Calculated properties

We ran DFT-r2SCAN on an In atom (bonded to 6 O; to 5 O without the defect; 2.98 Å from the defect) at an O vacancy holding two H (charge +2; as one H on metal and a hydroxyl; the missing O was bonded to 3 In and 1 Ga; nearest metals Ga at 1.8 Å, In at 2.2 Å, In at 2.5 Å, In at 2.8 Å and In at 3.6 Å) in amorphous In-Ga-Zn-O (In:Ga:Zn = 10:1:1) (remark: not checked against measurements; a learned potential made the glass; includes a lasting rearrangement of the glass; without the cell's charged background, about 0.2 eV higher per unit of positive charge; with the core hole its sign may differ) and found that its initial-state In 1s binding-energy shift (relative to its element's mean in the defect-free film) is -0.20 eV and its initial-state In 1s binding-energy shift (relative to the same atom without the defect) is 0.13 eV.
When an In atom (bonded to 6 O; 3.07 Å from the defect) at interstitial H (charge +1; as a hydroxyl; nearest metals In at 2.5 Å, In at 2.5 Å, In at 2.6 Å, In at 2.9 Å and Ga at 3.0 Å) in amorphous InGaO_x (In/Ga = 2/1) is calculated with DFT-r2SCAN (remark: not checked against measurements; a learned potential made the glass; without the cell's charged background, about 0.2 eV higher per unit of positive charge; with the core hole its sign may differ), the initial-state In 1s binding-energy shift (relative to its element's mean in the defect-free film) is 0.37 eV and the initial-state In 1s binding-energy shift (relative to the same atom without the defect) is 0.11 eV.